crystal & symmetry & case & method & remark & result \\
\hline
GeSe2 & R-3m & temperature: 300 & HSE06+D3 & k-mesh untested & direction-averaged LTC in the isotopically pure limit at 300 K (phonon BTE at the HSE06 level) 6.04 W/m-K \\
MgHg2Te3 & Cc & temperature: 300 & HSE06 & - & direction-averaged LTC in the isotopically pure limit at 300 K (phonon BTE at the HSE06 level) 0.96 W/m-K; Γ_4ph/Γ_total of heat-carrying modes (300 K, BTE, HSE06) 24.7 %; κ-weighted median phonon MFP (HSE06, BTE, 300 K) 99.7 nm \\
orthorhombic Hg2BeTe3 & Cmc21 & temperature: 300 & HSE06 & - & direction-averaged LTC in the isotopically pure limit at 300 K (phonon BTE at the HSE06 level) 1.26 W/m-K; Γ_4ph/Γ_total of heat-carrying modes (300 K, BTE, HSE06) 24.6 %; κ-weighted median phonon MFP (HSE06, BTE, 300 K) 116.6 nm \\
TlHgO & C2/m & - & HSE06+D3 & - & direction-averaged LTC in the isotopically pure limit at 300 K (phonon BTE at the HSE06 level) 2.23 W/m-K \\
triclinic InSe3 & P1 & - & HSE06+D3 & - & direction-averaged LTC in the isotopically pure limit at 300 K (phonon BTE at the HSE06 level) 1.16 W/m-K \\
wurtz-stannite Cu2HgSiS4 & - & temperature: 300 & HSE06 & - & direction-averaged LTC in the isotopically pure limit at 300 K (phonon BTE at the HSE06 level) 1.81 W/m-K; Γ_4ph/Γ_total of heat-carrying modes (300 K, BTE, HSE06) 22.2 %; κ-weighted median phonon MFP (HSE06, BTE, 300 K) 109.8 nm \\
rhombohedral GaSiTe & R-3m & - & HSE06+D3 & - & direction-averaged LTC in the isotopically pure limit at 300 K (phonon BTE at the HSE06 level) 25.71 W/m-K \\
InGa2AlO6 & Pna21 & temperature: 300 & HSE06 & - & direction-averaged LTC in the isotopically pure limit at 300 K (phonon BTE at the HSE06 level) 3.04 W/m-K; Γ_4ph/Γ_total of heat-carrying modes (300 K, BTE, HSE06) 12.2 %; κ-weighted median phonon MFP (HSE06, BTE, 300 K) 14.5 nm \\
orthorhombic Ga2SiO5 & Pnnm & temperature: 300 & HSE06 & - & direction-averaged LTC in the isotopically pure limit at 300 K (phonon BTE at the HSE06 level) 3.55 W/m-K; Γ_4ph/Γ_total of heat-carrying modes (300 K, BTE, HSE06) 15.0 %; κ-weighted median phonon MFP (HSE06, BTE, 300 K) 19.9 nm \\